First-principles data

When indium aluminum nitride (In2AlN3) (space group P-3m1) (at 8 GPa) is calculated with GW (G0W0@PBE), the calculated energy gap is 1.96 eV.